Calculated properties

compound & symmetry & case & functional & remark & mean tensile surface stress (τ11 + τ22)/2 [N/m] \\
\hline
monoclinic nickel diphosphide & - & (001)-oriented surface, P-terminated, with Ni beneath & DFT-r2SCAN & - & 3.2 \\
SrLaGaS4 & P21/m & (011) surface, ending in S over Sr & r2SCAN+rVV10 & - & 0.5 \\
cubic In1 Mn1 Ni2 & Fm-3m & (110)-oriented surface, In1 Mn1 Ni2-terminated, with In1 Mn1 Ni2 beneath & DFT-r2SCAN & - & 2.7 \\
tetragonal Rh2 Sc1 Si2 & I4/mmm & (001)-oriented surface, terminated by half a plane of Sc, with Si beneath & DFT-r2SCAN & - & 0.2 \\
monoclinic As1 Bi1 La3 O1 & P21/m & (10-1)-oriented surface, Bi-terminated, with 2 La beneath & r2SCAN+rVV10 & - & 0.2 \\
rhombohedral ordered Hf0.75Ti0.25N & R-3m & (01-18)-oriented surface, Hf3TiN4-terminated, with Hf3TiN4 beneath & DFT-r2SCAN & - & 4.6 \\
hexagonal MnPtGa & - & (0001)-oriented surface, terminated by half a plane of Mn, with PtGa beneath & DFT-r2SCAN & - & 0.6 \\
monoclinic Mo1 Ta7 & C2/m & (112)-oriented surface, Mo1 Ta7-terminated, with Mo1 Ta7 beneath & DFT-r2SCAN & - & 2.8 \\
MgPdSi & P21/c & (100) surface, ending in MgSi over Pd & DFT-r2SCAN & - & 1.1 \\
cubic Cr1 Rh3 & Pm-3m & (110)-oriented surface, terminated by half a plane of Rh, with CrRh beneath & DFT-r2SCAN & - & 1.7 \\
orthorhombic Hf1 S4 Sr2 & Pbam & (111)-oriented surface, terminated by 2 S, with Sr beneath & r2SCAN+rVV10 & - & -0.2 \\
monoclinic In1 P1 S2 Se2 & C2 & (100)-oriented surface, S-terminated, with Se beneath & r2SCAN+rVV10 & - & -0.4 \\
hexagonal Ca1 Ga1 Ge1 & P63/mmc & (10-10)-oriented surface, terminated by 0.5 Ca (out of 2 Ca), with Ga (out of GaGe), Ge (out of GaGe), 1.5 Ca (out of 2 Ca) and GaGe beneath & DFT-r2SCAN & - & 1.2 \\
trigonal Ba5 Cr5 O14 & P-3m1 & (10-10)-oriented surface, terminated by O (out of Ba2CrO2), with Ba2CrO (out of Ba2CrO2) and O beneath & DFT-r2SCAN & - & 0.6 \\
tetragonal calcium titanate & - & (100)-oriented surface, O-terminated, with CaTiO beneath & DFT-r2SCAN & - & 0.5 \\
tetragonal calcium carbide & I4/mmm & (001)-oriented surface, C-terminated, with Ca beneath & DFT-r2SCAN & - & 0.3 \\
CrO2 & Pnma & (100) surface, ending in O over Cr & DFT-r2SCAN & - & 2.4 \\
trigonal antimony triiodide & - & (10-11)-oriented surface, I-terminated, with I and Sb beneath & r2SCAN+rVV10 & - & -0.1 \\
monoclinic Ba2 Sb4 Sr3 & P21/c & (010)-oriented surface, Ba-terminated, with Sr beneath & r2SCAN+rVV10 & - & 0.0 \\
orthorhombic bismuth niobate & Cmc21 & (010)-oriented surface, O-terminated, with Bi beneath & DFT-r2SCAN & - & -2.9 \\
rhombohedral B1 Eu1 N2 & R-3c & (01-12)-oriented surface, Eu-terminated, with N beneath & DFT-r2SCAN & - & 1.0 \\
GdOF & R-3m & (0001) surface, ending in F over Gd & DFT-r2SCAN & - & 1.8 \\
Pr2TiO5 & Pnma & (210) surface, ending in 3 O over 2 O & DFT-r2SCAN & 4f levels left out & 1.8 \\
alpha-SnF2 & C2/c & (10-1) surface, ending in F over Sn & DFT-r2SCAN & - & -0.1 \\